First-principles data

GGA-PBEsol gives centrosymmetric orthorhombic (Pbcn) HfO2 with Sr dopants on 6.25% and W dopants on 6.25% of the metal sites (stress-free, Hf28Sr2W2O64 SQS supercell, one configuration) (remark: not checked against measurements) a pseudocubic lattice parameter, shortest axis of 4.978 Å, an intermediate axis length of the pseudocubic unit cell of 5.162 Å and a max(a_pc, b_pc, c_pc) of 5.631 Å. rev-vdW-DF2 gives the reaction AlI3* → AlI2* + I* on Al-terminated γ-TiAl(110) precovered with 17.5 F per nm² (simulation cell of 1.37 nm² in the surface plane) (remark: this method missed its lab check on clean surfaces' barriers; the layer has a lower arrangement that the search missed; the surface itself rearranges; the layer rearranges into a lower form than its reference; the search may have missed a lower arrangement of the layer; may include a further rebuilding of the surface; the path may rise further; any barrier to entering the layer is left out; only an estimate, as no saddle converged) an E_TS − E(gas-phase reactant) of -0.74 eV. r²SCAN predicts that In diffusion along the coincident-site Rh(111)/Al2O3(0001) heterointerface (Al-terminated α-Al2O3) (3:1 heterointerface supercell, azimuthal angle 30°, misfit strain of -2.2% and -2.2% accommodated in Al2O3) (remark: this method missed its lab check; an idealized interface; the cell's two interfaces act on each other across the thin layer) has a Q along [-101] (formation + migration) of 1.82 eV, a Q along [1-21] (formation + migration) of 1.82 eV, a minimum activation energy over directions, referenced to bulk diffusion of -1.61 eV and a ΔQ + E_seg for the direction of lowest activation energy, with ΔQ = Q_gb − Q_bulk of -1.98 eV. HSE06 ΔSCF on r2SCAN geometries gives an O atom (of a hydroxyl; neighbours Ga at 1.99 Å (which has 5 O), Ga at 2.04 Å (6 O); H at 0.984 Å; 0.98 Å from the defect) at interstitial H (charge -1; as a hydroxyl; nearest metals Zn at 2.4 Å, Ga at 2.4 Å, Ga at 2.5 Å, Ga at 2.7 Å and In at 2.9 Å) in amorphous 3:2:1 indium-gallium-zinc oxide (remark: a learned potential made the glass; metals trap two of the electrons, and in HSE06 such forms are almost never as stable as charge +1; includes a lasting rearrangement of the glass; without the cell's charged background, about 0.2 eV higher per unit of positive charge) an O 1s core-level shift (CLS) from the mean O binding energy in the pristine film of 0.39 eV.